{"compound": "FeRu3", "space_group": "I4/mmm", "method": "r2SCAN", "atomic volume [Å³ per atom]": 13.2}
{"compound": "HgBiP", "space_group": "R3m", "method": "OFR2", "enthalpy of formation [eV atom⁻¹]": 0.14}
{"compound": "TaZrSe2", "space_group": "P63/mmc", "method": "LDA", "mean density of states in a window of roughly ±0.2 eV centred on EF [states/eV per atom]": 1.018}
{"compound": "Tl2TeO2F4", "space_group": "I4/m", "method": "HSE06", "calculated minimum direct band gap [eV]": 4.337, "elastic tensor component C11 [GPa]": 20.98, "elastic tensor component C12 [GPa]": 13.89, "elastic tensor component C13 [GPa]": 13.62, "elastic tensor component C33 [GPa]": 31.07, "elastic tensor component C44 [GPa]": -25.82}
{"compound": "Ca2YPt2PdGa3", "space_group": "Amm2", "system": "at a pressure of 3 GPa", "method": "HSE06", "atomic volume [Å³ per atom]": 19.3}
{"compound": "Ti2IrRhCo2Al2", "space_group": "P-4m2", "method": "PET-OMat-S (machine-learned potential)", "enthalpy of formation [eV atom⁻¹]": -0.81}
{"compound": "Ta2V3Rh", "space_group": "R-3m", "method": "BLYP", "atomic volume [Å³ per atom]": 15.7}
{"compound": "LiNbCoAl", "space_group": "F-43m", "system": "uniaxial strain ε = -2.4% along [110]", "method": "LDA", "elastic strain energy [meV/atom]": 6.296, "uniaxial tensile stress (negative in compression) [GPa]": -6.667}
{"compound": "LaSb", "space_group": "P63/mmc", "method": "HSE06", "remark": "doubtful: the gap is so narrow that the bands may be crossed or inverted", "calculated minimum direct band gap [eV]": 0.653}
{"compound": "AgPbSeF", "space_group": "P4/nmm", "method": "PBEsol", "atomic volume [Å³ per atom]": 19.6}
{"compound": "Ti3VMo4Pd4", "space_group": "Amm2", "method": "HSE06", "calculated band-gap energy [eV]": 0.00}
{"compound": "ordered CuGaSi0.5Ge0.5Se4", "space_group": "C2", "method": "r2SCAN", "calculated band-gap energy [eV]": 1.39}
{"compound": "ordered W0.6Mo0.4", "space_group": "Fmmm", "system": "uniaxial strain ε = +1.5% along [001]", "method": "SevenNet-l3i5 (machine-learned potential)", "elastic strain energy [meV/atom]": 2.262, "uniaxial tensile stress (negative in compression) [GPa]": 3.026}
{"compound": "β-MoSi2", "space_group": "P6222", "system": "uniaxial strain ε = -1.5% along [11-20]", "experiment": "unstrained MoSi2 (hexagonal C40, P6222): a = 4.642, c = 6.529 Å (metastable phase); unstrained MoSi2 (β, CrSi2 type, P6222): density = 6.32 g/cm³", "method": "HSE06", "unit-cell edge length c [angstrom]": 6.579, "theoretical density [g/cm³]": 6.458, "average distance from each atom to its closest neighbor [angstrom]": 2.546, "shortest center-to-vertex distance in the Si coordination polyhedron [angstrom]": 2.540, "longest Si–neighbour distance in the first coordination sphere [angstrom]": 2.667, "avg. transverse strain εT [%]": 0.283}
{"compound": "Zr3AlSe", "space_group": "Cmcm", "method": "r2SCAN", "theoretical density [g/cm³]": 5.860, "average distance from each atom to its closest neighbor [angstrom]": 2.665, "length of lattice vector a [angstrom]": 3.482, "b [angstrom]": 12.88, "unit-cell edge length c [angstrom]": 9.592, "average distance from the Se site to its 6 nearest neighbors [angstrom]": 2.653}
{"compound": "A15 Nb3Pt", "space_group": "Pm-3n", "method": "r2SCAN", "mean density of states in a window of roughly ±0.2 eV centred on EF [states/eV per atom]": 1.263, "Hill shear modulus [GPa]": 88.40, "modulus of elasticity (Hill average) [GPa]": 233.6, "elastic tensor component C11 [GPa]": 398.6, "elastic tensor component C12 [GPa]": 126.9, "elastic tensor component C44 [GPa]": 65.85}
{"compound": "Zn2SiO4-II", "system": "at a pressure of 2.5 GPa", "experiment": "Zn2SiO4 (willemite, R-3) at ambient pressure: refractive index = 1.691 (at 589 nm)", "method": "HSE06+BSE", "n(589 nm) with excitonic effects": 1.790}
{"compound": "B1 ZnO", "system": "uniaxial strain ε = -1% along [111]", "method": "PBEsol", "elastic strain energy [meV/atom]": 0.659, "uniaxial tensile stress (negative in compression) [GPa]": -2.188}
{"compound": "Ba6AlPbSb", "space_group": "P-6", "method": "r2SCAN", "enthalpy of formation [eV atom⁻¹]": -0.66}
{"compound": "TiMnIrPd", "space_group": "P42/mmc", "method": "PET-OMat-S (machine-learned potential)", "K0 [GPa]": 151}
{"compound": "WCoPt2", "space_group": "I4/mmm", "system": "spins alternating (001) planes", "method": "PBEsol", "atomic volume [Å³ per atom]": 13.8}
{"compound": "Mn2GeSe4", "space_group": "I-42m", "system": "uniaxial strain ε = -0.8% along [001]", "method": "HSE06", "conduction-band effective mass [m₀]": 0.61}
{"compound": "monoclinic AlNbO4", "system": "uniaxial strain ε = -0.8% along [010]", "method": "r2SCAN", "remark": "doubtful", "conduction-band effective mass [m₀]": 1.36}
{"compound": "Mn2Co3GaS8", "space_group": "R-3m", "method": "PBEsol", "remark": "not the ground state", "speed of sound (shear waves, polycrystal) [km/s]": 2.939, "θD from elastic constants [K]": 389.0}
{"compound": "MoW5Ir4Ni2", "space_group": "Cm", "system": "+2.4% biaxial strain in the (001) plane", "method": "r2SCAN", "remark": "doubtful", "elastic strain energy [meV/atom]": 20.20}
{"compound": "MgAg2TeSe4", "space_group": "Imma", "system": "+1% (010) biaxial strain", "method": "r2SCAN", "longest Se–neighbour distance in the first coordination sphere [angstrom]": 2.935, "(010) out-of-plane strain [%]": -1.056}
{"compound": "CuVF6", "space_group": "R-3", "method": "WC", "atomic volume [Å³ per atom]": 12.2}
{"compound": "ordered CuGa0.5Al0.5S2", "space_group": "P1", "method": "HSE06", "atomic volume [Å³ per atom]": 18.9}
{"compound": "Cs2AuP", "space_group": "Cmcm", "method": "PBEsol", "lowest zone-center optical phonon frequency (negative if imaginary) [1/cm]": 30.78}
{"compound": "F", "space_group": "Cmce", "system": "at a pressure of 6 GPa", "experiment": "F2 (solid) at ambient pressure: density = 1.9 g/cm³", "method": "HSE06+D3", "length of lattice vector a [angstrom]": 4.573, "b [angstrom]": 3.096, "unit-cell edge length c [angstrom]": 6.276, "theoretical density [g/cm³]": 2.840, "average distance from each atom to its closest neighbor [angstrom]": 1.386, "shortest center-to-vertex distance in the F coordination polyhedron [angstrom]": 1.386}
{"compound": "VSnPtSe6", "space_group": "Cm", "system": "spins antiparallel between neighbouring (010) planes", "method": "rVV10", "net spin moment [μB/atom]": 0.00}
{"compound": "Ti3SbO2", "space_group": "P-3m1", "method": "r2SCAN", "enthalpy of formation [eV atom⁻¹]": -1.69}